K2TeF7 (C2/c) was studied in r2SCAN, where its energy separation to the next valence band of the same spin equals 2.50 eV.